Formula; Symmetry; Method; Result
AgGaSnTe4; I-4; r²SCAN+rVV10; "me* (∥ ab) 0.49 m_0; effective electron mass in the c direction 0.32 m_0"
tetragonal TiTaMnCo intermetallic; P4mm, No. 99; DFT (r2SCAN); "Ti 3d electron count per atom (filled states) 2.9; titanium 3d band centre (filled states only, Fermi level at zero) -2.10 eV; Ta 5d electron count per atom (filled states) 4.1; tantalum 5d band centre (filled states only, Fermi level at zero) -2.92 eV; Mn 3d electron count per atom (filled states) 6.0; manganese 3d band centre (filled states only, Fermi level at zero) -1.78 eV"